Calculated properties

Within HSE06 on r2SCAN geometries, an O atom (bonded to 2 Ga and 2 Zn; 3.45 Å from the defect) at interstitial H (charge +1; as a hydroxyl; nearest metals In at 2.5 Å, Zn at 2.5 Å, Zn at 2.7 Å, Zn at 2.7 Å and In at 2.7 Å) in melt-quenched amorphous InGaZnO4 (quench rate 270 K/ps) (remark: such values missed their lab check; a learned potential made the glass) is found to have a ¹⁷O quadrupolar coupling constant C_Q of 2.76 MHz.